| compound | space group | case | functional | remark | result |
|---|---|---|---|---|---|
| ZrNi3Si2 | P6/mmm | Hf substituting for Zr, 1 in 6 | MGGAC | - | near-Fermi-level density of states (DOS, window half-width ≈ 0.4 eV) 0.464 states/eV per atom; spin polarization near the Fermi level -5.67 %; total spin magnetic moment of the cell 10.45 μB; maximum spin magnetic moment on a single atom 0.402 μB |
| L12 TaRh3 | Pm-3m | V substituting for Ta, 1 in 8 | DFT-r2SCAN | - | near-Fermi-level density of states (DOS, window half-width ≈ 0.4 eV) 0.583 states/eV per atom |
| Ba3Sr2Al5Sn | #187 | point defect Sn_Al[0] (4-fold site), supercell of 33 atoms | DFT-PBEsol | - | near-Fermi-level density of states (DOS, window half-width ≈ 0.4 eV) 0.496 states/eV per atom |
| W2V2S5Te3 | #6 | - | r²SCAN-L | - | near-Fermi-level density of states (DOS, window half-width ≈ 0.4 eV) 0.535 states/eV per atom |
| Sr2Au6Ga3 | #167 | point defect Cd_Ga, 1 out of 12 | DFT-r2SCAN | - | near-Fermi-level density of states (DOS, window half-width ≈ 0.4 eV) 0.325 states/eV per atom |
| Hf4Ir3Cu | #139 | point defect Zr_Hf, Zr doping level: 25% | DFT-r2SCAN | - | near-Fermi-level density of states (DOS, window half-width ≈ 0.4 eV) 0.563 states/eV per atom |
| Pt2Sn3 | P63/mmc | Cd substituting for Sn (10-fold site), 16.7% Cd | DFT-HSE06 | - | near-Fermi-level density of states (DOS, window half-width ≈ 0.4 eV) 0.253 states/eV per atom |
| Ag2In9Pb | #8 | near configuration | DFT-r2SCAN | - | near-Fermi-level density of states (DOS, window half-width ≈ 0.4 eV) 0.416 states/eV per atom |
| Rh3Sn | Pm-3m | Zn substituting for Sn, 25% Zn | r²SCAN+SOC | - | near-Fermi-level density of states (DOS, window half-width ≈ 0.4 eV) 1.032 states/eV per atom |
| ScRhCu4 | #216 | point defect Hf_Sc, 1 out of 4 | TM | doubtful: the cell isn't fully relaxed | near-Fermi-level density of states (DOS, window half-width ≈ 0.4 eV) 0.629 states/eV per atom |
| Fe3Al | #225 | point defect O_i[0], supercell of 32 atoms | DFT-r2SCAN | - | near-Fermi-level density of states (DOS, window half-width ≈ 0.4 eV) 0.680 states/eV per atom; spin polarization near the Fermi level -52.02 %; total spin magnetic moment of the cell 58.81 μB; maximum spin magnetic moment on a single atom 2.672 μB |
| HfZr3S6 | #12 | point defect Se_S (site 2 of 2), 1 out of 18 | GFN1-xTB (tight binding) | doubtful: the cells may differ in a second way, such as a distortion that only some of them made, so their differences needn't come from the stated change | near-Fermi-level density of states (DOS, window half-width ≈ 0.4 eV) 1.899 states/eV per atom |
| Sr4Ga3Ge | #25 | - | DFT-PBEsol | - | near-Fermi-level density of states (DOS, window half-width ≈ 0.4 eV) 0.691 states/eV per atom |
| Co2Cu2Ag3Al | #99 | - | DFT-r2SCAN | - | near-Fermi-level density of states (DOS, window half-width ≈ 0.4 eV) 0.532 states/eV per atom; maximum spin magnetic moment on a single atom 1.880 μB |
| WRh3 | #194 | point defect Sr_Rh, 1 out of 18 | DFT-HSE06 | - | near-Fermi-level density of states (DOS, window half-width ≈ 0.4 eV) 0.512 states/eV per atom |
| BaRh2GaAs | #107 | - | optB88-vdW | - | near-Fermi-level density of states (DOS, window half-width ≈ 0.4 eV) 0.355 states/eV per atom |
| rhombohedral Mn5Al8 | - | - | MS-B86bl | - | near-Fermi-level density of states (DOS, window half-width ≈ 0.4 eV) 0.561 states/eV per atom; spin polarization near the Fermi level -21.12 %; maximum spin magnetic moment on a single atom 3.205 μB |
| Sc4As2SeS | #10 | point defect V_As[0] (site 1 of 2), supercell of 32 atoms | DFT-HSE06 | - | near-Fermi-level density of states (DOS, window half-width ≈ 0.4 eV) 0.356 states/eV per atom |
| Ba2TiNbO6 | #225 | point defect V_Ba[0], supercell of 40 atoms | DFT-r2SCAN | - | near-Fermi-level density of states (DOS, window half-width ≈ 0.4 eV) 0.180 states/eV per atom |
| Zr4Ti3N7 | #2 | - | DFT-r2SCAN | - | near-Fermi-level density of states (DOS, window half-width ≈ 0.4 eV) 0.377 states/eV per atom |
| V2GaC | P63/mmc | Au substituting for V, 1 in 16 | BEEF-vdW | - | near-Fermi-level density of states (DOS, window half-width ≈ 0.4 eV) 0.628 states/eV per atom |
| ZrTi6Sn4 | #12 | point defect Sb_Sn (12-fold site), 1 out of 12 | DFT-PBEsol | - | near-Fermi-level density of states (DOS, window half-width ≈ 0.4 eV) 1.010 states/eV per atom |
| ScAl2Te4 | Imma | - | DFT-PBEsol | - | near-Fermi-level density of states (DOS, window half-width ≈ 0.4 eV) 0.383 states/eV per atom |
| Nb3B2 | #127 | - | r²SCAN+SOC | - | near-Fermi-level density of states (DOS, window half-width ≈ 0.4 eV) 0.304 states/eV per atom |
| CaNb6Sn6 | #191 | point defect Al_Sn (site 2 of 3), 1 out of 18 | DFT-PBEsol | - | near-Fermi-level density of states (DOS, window half-width ≈ 0.4 eV) 0.557 states/eV per atom |
| C38-type MnAlGe | - | point defect Li_Al, 1 out of 8 | DFT-PBEsol | - | near-Fermi-level density of states (DOS, window half-width ≈ 0.4 eV) 0.437 states/eV per atom; spin polarization near the Fermi level -18.77 %; total spin magnetic moment of the cell 15.08 μB; maximum spin magnetic moment on a single atom 1.956 μB |
| Sn2Ag3AuIn2Bi2 | #156 | - | vdW-DF3-opt2 | - | near-Fermi-level density of states (DOS, window half-width ≈ 0.4 eV) 0.417 states/eV per atom |
| Nb5SnGe2 | #69 | point defect V_Ge[0] (site 1 of 2), supercell of 32 atoms | r²SCAN+D3(BJ)-ATM | - | near-Fermi-level density of states (DOS, window half-width ≈ 0.4 eV) 0.433 states/eV per atom |
| Pd4Au2Ag | #1 | point defect V_Au[0] (next to 3 Ag, 1 Au and 8 Pd), supercell of 28 atoms | DFT-PBEsol | - | near-Fermi-level density of states (DOS, window half-width ≈ 0.4 eV) 1.111 states/eV per atom |
| Ga4NP2Sb | #156 | - | DFT-r2SCAN | - | near-Fermi-level density of states (DOS, window half-width ≈ 0.4 eV) 0.099 states/eV per atom |
| AuZnGe | #216 | point defect Cd_Au, 1 out of 8 | r²SCAN+rVV10 | - | near-Fermi-level density of states (DOS, window half-width ≈ 0.4 eV) 0.269 states/eV per atom |
| MgRh6SiAs3 | #187 | point defect Cd_Mg, Cd doping level: 16.7% | DFT-PBEsol | - | near-Fermi-level density of states (DOS, window half-width ≈ 0.4 eV) 0.454 states/eV per atom |